Fe<sub>2</sub>Ni<sub>9</sub>Pb [#123] was studied in r2SCAN, where its mean density of states in a window of roughly ±0.4 eV centred on E<sub>F</sub> equals 0.570 states/eV per atom, its DOS spin polarization near E<sub>F</sub> equals -48.88 %, its Voigt–Reuss–Hill shear modulus equals 86.43 GPa, its polycrystalline Young's modulus (Hill) equals 224.8 GPa, its c<sub>11</sub> equals 274.1 GPa and its c<sub>12</sub> equals 149.7 GPa. Within HSE06+D3, C<sub>3</sub>BrN [#11] (at 2 GPa) is found to have a lattice parameter along the a axis of 4.946 Å, a unit-cell parameter b of 5.900 Å, a lattice parameter c of 5.922 Å, a density of 2.522 g/cm3, a mean NN distance of 1.298 Å and a shortest center-to-vertex distance in the C coordination polyhedron of 1.159 Å. Within r2SCAN, Ca5Pb4Al [P4/mmm] is found to have a density of 6.066 g/cm3, a mean NN distance of 3.336 Å, a shortest center-to-vertex distance in the Al coordination polyhedron of 3.203 Å and a distance from Al to its farthest first-shell neighbor of 3.203 Å. Within r²SCAN+D3(BJ), BiSF [#156] is found to have a density of 7.162 g/cm3, a mean NN distance of 2.531 Å, a lattice parameter along the a axis of 4.009 Å, a lattice parameter c of 4.331 Å and a smallest separation between any bismuth atom and another atom of 2.422 Å. Within PET-OMat-S (machine-learned potential), ZrNbTi<sub>2</sub>V<sub>2</sub>Ru<sub>2</sub> [#115] is found to have a volume of 16.0 A^3/atom. Na2InAlS4 [I-4] (on the lattice of Na2InAlSe4) was studied in HSE06, where its theoretical smallest direct gap equals 3.386 eV. Within LDA, C<sub>28</sub>H<sub>12</sub>F<sub>4</sub>N<sub>4</sub>O<sub>2</sub>S<sub>2</sub> [#2] (at 2 GPa) (remark: doubtful: the gap is so narrow that the bands may be inverted) is found to have a directionally averaged hole effective mass (harmonic mean) of 1.192 mₑ. Mg<sub>6</sub>TiO<sub>8</sub> [#225] was studied in PBEsol, where its volume equals 10.0 A^3/atom. Within GLLB-SC, Se<sub>2</sub>S [#4] (at 4 GPa) is found to have an electron band mass of 0.31 mₑ. Within r2SCAN, CaB2Se4 [Cccm] (on the lattice of CaB2S4) is found to have an electron band mass of 0.40 mₑ. BiGaSO<sub>6</sub> [#149] was studied in PBEsol, where its volume equals 11.3 A^3/atom. Within PBEsol, wurtzite-stannite Cu<sub>2</sub>ZnSiSe<sub>4</sub> (at 1.5 GPa) is found to have a 50th-percentile optical transition energy of 4.351 eV. Re<sub>5</sub>Fe [#65] was studied in EV93, where its magnetization M equals 0.28 μ_B/atom. Within WC, ordered MgTiIrIn<sub>0.5</sub>Al<sub>0.5</sub> [#115] (biaxial ε<sub>∥</sub> = +1%, (001) plane) is found to have a directionally averaged hole effective mass (harmonic mean) of 0.683 mₑ. Within PET-MAD-S 1.6 (machine-learned potential), RbGeCl<sub>3</sub> [#38] (remark: without LO-TO splitting) is found to have a highest phonon wavenumber at q = 0 (without LO–TO splitting) of 286 cm⁻¹. Co<sub>2</sub>Pt<sub>2</sub>Cu<sub>3</sub> [#12] (+1.5% biaxial strain in (001), no Poisson relaxation) was studied in PBEsol, where its mean density of states in a window of roughly ±0.2 eV centred on E<sub>F</sub> equals 1.014 states/eV per atom, its DOS spin polarization near E<sub>F</sub> equals -61.72 %, its largest local magnetic moment (spin contribution) equals 1.739 μB and its ⟨σ<sub>∥</sub>⟩ (tension positive) equals 6.582 GPa. Measurements on unstrained AlAs (F-43m) find an electronic permittivity of 8.16 (300 K). Measurements on unstrained AlAs (sphalerite, F-43m) find a refractive index of 3.2 (at 540 nm). Within PBEsol, WZ AlAs (uniaxially strained by -1% along [0001]) is found to have a lowest Γ-point phonon frequency excluding acoustic modes (imaginary reported as negative) of 65.40 cm⁻¹, a direction-averaged optical dielectric constant of 9.502 and an orientationally averaged refractive index in the long-wavelength limit of 3.083. Lu<sub>2</sub>S<sub>3</sub> [#62] (uniaxially strained by -2% along [001]) was studied in r2SCAN, where its volume equals 20.2 A^3/atom. Within PBEsol, Co<sub>2</sub>FePtNi<sub>2</sub> [#99] is found to have a reflectance at 589 nm of 68.53 %, a refractive index at a wavelength of 193 nm of 1.152 and an extinction coefficient κ (λ = 193 nm) of 1.812. MoAu<sub>4</sub> [#87] was studied in r2SCAN, where its volume equals 17.1 A^3/atom. Pb4Sn3Te7 [R3m] was studied in PBEsol (remark: doubtful: the gap is so narrow that the bands may be inverted), where its electron band mass equals 0.11 mₑ. Within PBEsol, Mo<sub>4</sub>N<sub>3</sub> [#139] is found to have a mean density of states in a window of roughly ±0.2 eV centred on E<sub>F</sub> of 0.889 states/eV per atom. InTeCl [#12] was studied in r²SCAN+rVV10, where its volume equals 34.4 A^3/atom. RbBrF<sub>2</sub> [#166] (with the lattice vectors of CsBrF<sub>2</sub>) was studied in LDA, where its theoretical smallest direct gap equals 2.909 eV.